Formula, Space group, System, Method, Result, measured
V2B5, "R-3m, #166", spin-paired calculation, DFT (r2SCAN), density 4.74 g/cm³; cohesive energy 6.30 eV/atom; states at Fermi level 0.351 per eV per atom, -
MgIn2SnSb4, "I-42m, #121", -, r²SCAN+rVV10, density 5.17 g/cm³; energy above competing phases 10 meV/atom; cohesive energy 2.90 eV/atom, -
VSbO5, C2/c, -, r²SCAN+U, density 4.16 g/cm³; energy above competing phases -34 meV/atom, -
CuZnTi4N3, Cm, -, OFR2, density 5.96 g/cm³; states at Fermi level 0.30 per eV per atom, -
Na2Sn2O3, "I213, #199", -, r²SCAN+rVV10, density 4.89 g/cm³; cohesive energy 4.09 eV/atom, -
ThZrBi, "I4/mmm, #139", -, r²SCAN+rVV10, density 10.52 g/cm³; energy above competing phases 10 meV/atom; cohesive energy 5.48 eV/atom; states at Fermi level 0.73 per eV per atom, -
BaTh5N6, "C2/m, #12", -, DFT (r2SCAN), density 10.64 g/cm³; energy above competing phases 73 meV/atom; cohesive energy 6.62 eV/atom; states at Fermi level 0.38 per eV per atom, -
KTaO3, Pm-3m, -, r²SCAN+rVV10, density 7.05 g/cm³; energy above competing phases -95 meV/atom; cohesive energy 6.55 eV/atom, "density 7.015 g/cm³ (cubic, single crystal)"